Simulation summary

Compound  Symmetry  Functional  Remark  E_f [eV atom⁻¹]
Ca2CuPtN  P4/mmm  PET-OMat-S (machine-learned potential)  -  -0.6
Cu4PdZr  F-43m  DFT-r2SCAN  -  -0.3
GaTlCdSe2Te2  C2  OFR2  -  -0.4
Bi4InTl3Ba4  Cm  DFT (LDA)  doubtful: it includes the strain energy of another functional's geometry  -0.6
Ni2Mo  Cmcm  SCAN  doubtful: it includes the strain energy of another functional's geometry  0.0
ZnHg5MgTe7  R3m  MACE-MPA-0 (machine-learned potential)  -  -0.3
Au2Ge2BiSb  Pm  DFT-HSE06  doubtful: it relaxed to a cell whose proportions differ from the given one's by over 8%  0.1
CdScSe2  P4/mmm  RPA@r2SCAN  doubtful: it includes the strain energy of another functional's geometry  -1.2
Cd2KCsAsP  C2/m  DFT-r2SCAN  -  -0.5
Pb2FeNbO6  Fm-3m  DFT-PBEsol  not the ground state  -1.7
Ti2InB6  R-3m  DFT-HSE06  -  -0.4
Cu3KCs2As2  R-3m  DFT-r2SCAN  -  -0.3
Rh5Ni  P-6m2  PET-OMat-S (machine-learned potential)  -  0.1
Zr2WIn  P4/mmm  DFT-PBEsol  -  -0.2
Zn3Si  Pmmm  DFT-PBEsol  -  0.2
MgCu2Ga  P4/mmm  SOGGA  -  -0.1
Cu2LaBaAs2  P-3m1  PET-OMat-S (machine-learned potential)  -  -0.8
Sn2Fe3Nb2  R3m  DFT-PBEsol  -  -0.2
RhIr2Fe  I-4m2  DFT-HSE06  -  -0.2
Ga2Pt2ScLa  P-3m1  PET-MAD-S 1.6 (machine-learned potential)  -  -1.2
W2CuAl  Pmmm  r2SCAN+SOC  -  0.2
AlInZn  P4/nmm  DFT-r2SCAN  -  0.1
Al2P2Se5S  Cm  PET-OMAD-S+D3(BJ) (machine-learned potential)  -  -0.3
SnNi2  Pmmn  AM05  -  -0.1
PdV2  P4/nmm  PET-OMat-S (machine-learned potential)  -  -0.2
TiSrF6  Fm-3m  DFT-PBEsol  -  -3.6
ZnAg2Pd2  I4/mmm  optB88-vdW  -  -0.3
Ga4InAs2N2Sb  Cm  DFT-HSE06  doubtful: it includes the strain energy of another functional's geometry  -0.2
Cs3Cl2I  P-3m1  WC  -  -1.9
Ga3AlN2PAs  Cm  SevenNet-l3i5 (machine-learned potential)  -  -0.3
BaPbCdO2Br2  Cm  r2SCAN+rVV10  -  -1.9
Na5H4Cl  Immm  DFT-r2SCAN  -  -0.6